SOGGA predicts that monoclinic Co5Pt3Ge4 (space group Pm, monoclinic) (remark: doubtful: it includes the strain energy of another functional's geometry) has an energy of mixing ΔE_mix (reference states: Co2Ge and Pt2Ge, both in space group Pnma) of 65.53 meV/atom.